DFT results

Formula, Functional, Remark, Minimum energy thermochemically required for the reaction at 0 K [eV]
gas-phase dissociative electron attachment e⁻ + MoF5(NHMe) → MoF4(NHMe) + F⁻, B2GP-PLYP-D3(BJ)//ωB97X-D3(BJ), not checked against measurements, 0.03